Simulation summary

| crystal | space group | system | functional | remark | result |
|---|---|---|---|---|---|
| TiTaS<sub>2</sub>Te<sub>2</sub> | P3m1, trigonal | cell parameters taken from ZrTaS<sub>2</sub>Te<sub>2</sub> | r2SCAN+D3(BJ) | - | density of states within about 0.2 eV of the Fermi level 0.639 states/eV per atom |
| Pd-Mn compound Pd<sub>5</sub>Mn | Cmmm, orthorhombic | - | r²SCAN | - | density of states within about 0.2 eV of the Fermi level 0.755 states/eV per atom; spin polarisation near the Fermi level -24.12 %; largest spin moment on one atom 4.156 μB |
| cadmium vanadium oxide (CdVO<sub>3</sub>) | I4/mcm, tetragonal | - | PBEsol | - | density of states within about 0.2 eV of the Fermi level 0.415 states/eV per atom; spin polarisation near the Fermi level 7.60 %; largest spin moment on one atom 0.139 μB |
| VCrB2 | Amm2 | +2.25% biaxial strain in the (001) plane | PBEsol | - | density of states within about 0.2 eV of the Fermi level 0.590 states/eV per atom; mean Fermi velocity 3.375 10⁵ m/s; energy relative to the unstrained cell 17.10 meV/atom; mean in-plane stress, positive in tension 13.92 GPa |
| Sr2Zn3Al | P-6m2 | -2% biaxial strain in the (11-20) plane | r²SCAN | - | density of states within about 0.2 eV of the Fermi level 0.604 states/eV per atom |
| Ba-Au-Sn compound Ba<sub>2</sub>Au<sub>2</sub>Sn | C2/c, monoclinic | - | r²SCAN | - | density of states within about 0.2 eV of the Fermi level 0.250 states/eV per atom |
| Ru-Pt-Al compound Ru<sub>3</sub>PtAl<sub>4</sub> | R-3m, rhombohedral | - | MVS | - | density of states within about 0.2 eV of the Fermi level 0.315 states/eV per atom |
| niobium tin sulfide (NbSnS<sub>4</sub>) | P2/m, monoclinic | - | rVV10 | - | density of states within about 0.2 eV of the Fermi level 0.464 states/eV per atom |
| Co-Rh compound Co<sub>3</sub>Rh<sub>5</sub> | P4/mmm, tetragonal | - | LDA | - | density of states within about 0.2 eV of the Fermi level 1.553 states/eV per atom; spin polarisation near the Fermi level 1.37 %; largest spin moment on one atom 1.313 μB |
| Nb-Ru-Fe-In compound NbRuFeIn | F-43m, cubic | under biaxial strain of -1.5% in the (001) plane | PBEsol | - | density of states within about 0.2 eV of the Fermi level 0.250 states/eV per atom; mean Fermi velocity 2.141 10⁵ m/s; energy relative to the unstrained cell 7.295 meV/atom; mean in-plane stress, positive in tension -5.156 GPa |
| CuAsSe<sub>4</sub> | C2/m, monoclinic | - | LDA | - | density of states within about 0.2 eV of the Fermi level 0.539 states/eV per atom |
| FeTa2Ga2 | P4/mbm | - | PBEsol | - | density of states within about 0.2 eV of the Fermi level 0.578 states/eV per atom; spin polarisation near the Fermi level 4.72 %; largest spin moment on one atom 1.550 μB |
| ZrTa3C4 | Pm-3m | on the lattice of Ta3MoC4 | LDA | - | density of states within about 0.2 eV of the Fermi level 0.279 states/eV per atom |
| In<sub>2</sub>Ga<sub>2</sub>N<sub>3</sub>As | R3m, rhombohedral | - | PBEsol | - | density of states within about 0.2 eV of the Fermi level 0.094 states/eV per atom |
| Sc-Pt-Cd compound ScPt<sub>6</sub>Cd | P4/mmm, tetragonal | cell parameters taken from ScPt<sub>6</sub>Zn | SCAN+rVV10 | - | density of states within about 0.2 eV of the Fermi level 0.649 states/eV per atom |
| Li-Yb-Sn compound LiYbSn | P-6m2, hexagonal | cell parameters taken from LiYbPb | r²SCAN | - | density of states within about 0.2 eV of the Fermi level 0.405 states/eV per atom |
| Nb3TiB2Sn2 | P3m1 | - | r²SCAN | - | density of states within about 0.2 eV of the Fermi level 0.459 states/eV per atom; shear modulus (Hill average) 86.37 GPa; Young's modulus (Hill average) 217.4 GPa; elastic constant C11 238.5 GPa; elastic constant C12 100.2 GPa; elastic constant C13 102.9 GPa |
| Mo-Ru compound MoRu<sub>8</sub> | I4/mmm, tetragonal | - | MS-PBEl | - | density of states within about 0.2 eV of the Fermi level 1.061 states/eV per atom |
| Pu<sub>2</sub>O<sub>2</sub>Te | P-3m1, trigonal | - | HSE06 | doubtful | density of states within about 0.2 eV of the Fermi level 0.082 states/eV per atom; spin polarisation near the Fermi level 99.98 % |
| Ru-Co-Ni compound RuCo<sub>6</sub>Ni | P4/mmm, tetragonal | - | PBEsol+SOC | - | density of states within about 0.2 eV of the Fermi level 1.535 states/eV per atom; largest spin moment on one atom 1.653 μB; largest orbital moment on one atom, in size 0.076 μB |
| BaMg2Ag3 | P4/mmm | - | HSE06 | doubtful | density of states within about 0.2 eV of the Fermi level 0.418 states/eV per atom |
| Zr<sub>2</sub>NiSbP | P6<sub>3</sub>/mmc, hexagonal | +3.6% (0001) biaxial strain, out-of-plane dimension fixed | v2-sregTM | - | density of states within about 0.2 eV of the Fermi level 0.609 states/eV per atom |
| Pb<sub>2</sub>MnNSb | P4/mmm, tetragonal | cell parameters taken from Pb<sub>2</sub>CaNSb | PBEsol | - | density of states within about 0.2 eV of the Fermi level 0.441 states/eV per atom; spin polarisation near the Fermi level -14.35 %; largest spin moment on one atom 4.235 μB |
| Ta-Pt compound TaPt | Pmma, orthorhombic | - | r2SCAN+rVV10 | - | density of states within about 0.2 eV of the Fermi level 0.757 states/eV per atom; mean Fermi velocity 4.140 10⁵ m/s |
| Y2BiO2 | I4/mmm | at 2.5 GPa | PBEsol | - | density of states within about 0.2 eV of the Fermi level 0.118 states/eV per atom |
| Ta-Ni-Ga compound TaNiGa | P-62m, hexagonal | cell parameters taken from ZrNiGa | SCAN | - | density of states within about 0.2 eV of the Fermi level 0.830 states/eV per atom |
| Co-Pt-In compound CoPt<sub>6</sub>In | P4/mmm, tetragonal | - | optB88-vdW+SOC | not the ground state | density of states within about 0.2 eV of the Fermi level 1.079 states/eV per atom; largest spin moment on one atom 1.900 μB; largest orbital moment on one atom, in size 0.052 μB |
| TaCr2InB4 | Pmmm | - | r2SCAN+rVV10 | - | density of states within about 0.2 eV of the Fermi level 0.448 states/eV per atom |
| niobium tungsten sulfide (Nb<sub>3</sub>WS<sub>6</sub>) | R3, rhombohedral | - | HSE06 | - | density of states within about 0.2 eV of the Fermi level 0.426 states/eV per atom |
| Mn-Pd-Ni compound MnPd<sub>3</sub>Ni<sub>4</sub> | I4/mmm, tetragonal | - | PBEsol | - | density of states within about 0.2 eV of the Fermi level 1.258 states/eV per atom; spin polarisation near the Fermi level -37.22 %; shear modulus (Hill average) 87.73 GPa; Young's modulus (Hill average) 229.3 GPa; elastic constant C11 272.5 GPa; elastic constant C12 158.3 GPa |
| GeSn<sub>6</sub>C | R3m, rhombohedral | at p = 2 GPa | r²SCAN | - | density of states within about 0.2 eV of the Fermi level 0.293 states/eV per atom |
| lutetium indium silicide (Lu<sub>2</sub>InSi<sub>2</sub>) | Immm, orthorhombic | - | r2SCAN+SOC | - | density of states within about 0.2 eV of the Fermi level 0.404 states/eV per atom |